{"formula": "orthorhombic CSi2Sn", "sg": "Fmm2, no. 42", "case": "(100) slab, film thickness 12.8 Å", "xc": "DFT (r2SCAN)", "E_surf [J/m²]": 1.03}
{"formula": "orthorhombic CuHf6Zn5", "sg": "Immm, no. 71", "case": "(001) slab, film thickness 20.7 Å", "xc": "DFT-PBEsol", "E_surf [J/m²]": 1.95}
{"formula": "tetragonal CoGaTi2", "sg": "P4/mmm, no. 123", "case": "(110) slab, film thickness 5.9 Å", "xc": "hybrid DFT (HSE06)", "remark": "doubtful: it includes the strain energy of another functional's geometry", "E_surf [J/m²]": 1.82}
{"formula": "PdNi", "sg": "C2/m", "case": "(001) surface, 4.3 Å film", "xc": "DFT-PBEsol", "E_surf [J/m²]": 2.09}
{"formula": "rhombohedral Cd2S3Se2Zn3", "sg": "R3m, no. 160", "case": "(11-20) slab, film thickness 8.0 Å", "xc": "Stillinger-Weber (force field)", "E_surf [J/m²]": 0.92}
{"formula": "tetragonal InSn2Zr", "sg": "P4/mmm, no. 123", "case": "(110) slab, film thickness 8.2 Å", "xc": "DFT (r2SCAN)", "E_surf [J/m²]": 0.64}
{"formula": "rhombohedral As4BGa2In", "sg": "R3m, no. 160", "case": "(11-20) slab, film thickness 5.9 Å", "xc": "SevenNet-l3i5 (machine-learned potential)", "E_surf [J/m²]": 0.24}
{"formula": "orthorhombic HfIn2O5", "sg": "Cmcm, no. 63", "case": "(001) slab, film thickness 5.4 Å", "xc": "HISS+SOC", "remark": "doubtful: it includes the strain energy of another functional's geometry", "E_surf [J/m²]": 1.29}
{"formula": "YSeF", "sg": "P4/nmm", "case": "(100) surface, 11.5 Å film", "xc": "HSEsol", "remark": "doubtful: it includes the strain energy of another functional's geometry", "E_surf [J/m²]": 0.84}
{"formula": "CaSb", "sg": "P63/mmc", "case": "(10-10) surface, 16.4 Å film", "xc": "revTPSS", "remark": "doubtful: it includes the strain energy of another functional's geometry", "E_surf [J/m²]": 0.45}
{"formula": "hexagonal In2Mg6Zn", "sg": "P-62m, no. 189", "case": "(10-10) slab, film thickness 21.0 Å", "xc": "hybrid DFT (HSE06)", "remark": "doubtful: it includes the strain energy of another functional's geometry", "E_surf [J/m²]": 0.65}
{"formula": "LaTiSb2", "sg": "P4/nmm", "case": "(100) surface, 12.7 Å film", "xc": "PET-MAD-S 1.6 (machine-learned potential)", "E_surf [J/m²]": 1.02}
{"formula": "BaMg2PtAu", "sg": "I4mm", "case": "(100) surface, 4.4 Å film", "xc": "PET-MAD-S 1.6 (machine-learned potential)", "E_surf [J/m²]": 0.81}
{"formula": "monoclinic SSb2W", "sg": "C2/m, no. 12", "case": "(010) slab, film thickness 4.8 Å", "xc": "hybrid DFT (HSE06)", "remark": "doubtful: it includes the strain energy of another functional's geometry", "E_surf [J/m²]": 0.81}
{"formula": "hexagonal BiPTi2", "sg": "P6_3/mmc, no. 194", "case": "(11-20) slab, film thickness 3.6 Å", "xc": "r2SCAN+SOC", "remark": "doubtful: it includes the strain energy of another functional's geometry", "E_surf [J/m²]": 0.98}
{"formula": "tetragonal InMgPt2", "sg": "I4/mmm, no. 139", "case": "(100) slab, film thickness 4.2 Å", "xc": "PET-OMat-S (machine-learned potential)", "E_surf [J/m²]": 1.04}